* pyrite-type PdN2 [Pa-3], Y substituting for Pd, 25% Y: PBEsol+DMFT largest lasting moment of a d shell in the paramagnet 0.019 μB, largest instantaneous moment of a d shell 0.937 μB
* CrCdO6I [P312], neutral Cr interstitial, 27-atom cell: PBEsol+DMFT (remark: not the ground state) largest lasting moment of a d shell in the paramagnet 2.871 μB, largest instantaneous moment of a d shell 3.046 μB
* Li$_2$ScMnS$_4$ (lithium scandium manganese sulfide) [P2/m]: PBEsol+DMFT largest lasting moment of a d shell in the paramagnet 3.913 μB, largest instantaneous moment of a d shell 4.040 μB
* RuCo$_2$AlC (ruthenium cobalt aluminum carbide) [P4/mmm]: PBEsol+DMFT largest lasting moment of a d shell in the paramagnet 0.313 μB, largest instantaneous moment of a d shell 1.479 μB
* TaCo$_2$Al intermetallic [Fm$\bar{3}$m], $\mathrm{Cr_{Al}}$, 1 in every 8 substituted: PBEsol+DMFT largest lasting moment of a d shell in the paramagnet 3.576 μB, largest instantaneous moment of a d shell 3.799 μB
* PdAu3 [P63/mmc], Co substituting for Pd, 1 in 6: PBEsol+DMFT largest lasting moment of a d shell in the paramagnet 1.810 μB, largest instantaneous moment of a d shell 1.903 μB
* FeRhS$_4$ (iron rhodium sulfide) [P2$_1$/c]: PBEsol+DMFT largest lasting moment of a d shell in the paramagnet 0.394 μB, largest instantaneous moment of a d shell 1.592 μB
* CsCl-type NiMn: PBEsol+DMFT largest lasting moment of a d shell in the paramagnet 3.538 μB, largest instantaneous moment of a d shell 3.688 μB